First-principles data

[HSE12s] ordered Ag8Si0.5Ge0.5 in #12 (remark: doubtful): density of states within about 0.4 eV of the Fermi level = 0.221 states/eV per atom
[HSE06+D3(BJ)] S4Se2Sn2Ta in #12, free-standing 2D crystal, 2 monolayers: calculated band gap = 0.00 eV
[DFT-HSE06] La5NS4(110) in #139, 5.7 Å thick film: work function = 2.01 eV
[DFT-r2SCAN] AlMo14W in #123, neutral V_Mo center (site 1 of 5), 32-site supercell: density of states within about 0.4 eV of the Fermi level = 0.686 states/eV per atom
[vdW-DF-C09] GeK2Se3 in #2, P_Se center (site 1 of 3), 1 of 18 replaced: net spin moment of the cell = 1 μB, largest spin moment on one atom = 0.770 μB
[DFT-PBEsol] ordered Zr0.5Ti1.5N(010) in #38, 6.9 Å thick film: work function = 3.62 eV
[DFT (LDA)] WZn6 in #225, Mo_W center, 1 of 4 replaced (remark: doubtful: it includes the strain energy of another functional's geometry): substitution energy = -0.42 eV
[DFT-PBEsol] AlCoLa in #57, Pd_Co center, 1 of 8 replaced: density of states within about 0.4 eV of the Fermi level = 0.772 states/eV per atom
[DFT-PBEsol] Hf2Sc2Zr in #166: volume = 22.2 Å³/atom
[DFT-HSE06] ordered RbKAgAs0.75P0.25 in #8: calculated band gap = 1.77 eV
[HSE06+D3] ordered InTe0.125S0.25Se0.625 in #6: lattice constant a = 9.719 Å, lattice constant b = 4.028 Å, lattice constant c = 12.74 Å, density = 5.184 g/cm³, mean distance to the nearest neighbour = 2.607 Å, β of the conventional cell = 104.8 °
[DFT-r2SCAN] C7Nb3Ta4 in #166, Ge_C center (site 2 of 4), 14.3% Ge-doped: lattice constant a = 3.155 Å, lattice constant c = 59.15 Å, mean distance from the doped site to its 6 nearest neighbours = 2.868 Å, change in volume per atom = 8.679 %
[SevenNet-l3i5 (machine-learned potential)] CGaTiZr2 in #63: formation energy = -0.69 eV/atom
[PET-OMat-S (machine-learned potential)] BiBr6CsLi2 in #148, Ti_Bi center, 1 of 4 replaced: substitution energy = -1.68 eV
[r²SCAN+rVV10] AuRhSn2 in #164, Ni_Rh center, 1 of 9 replaced: substitution energy = 0.57 eV
[DFT-HSE06] Br2S2Zr, Sb_S center (site 1 of 2) in a sheet, 8.33% Sb-doped (remark: doubtful): electron affinity = 4.81 eV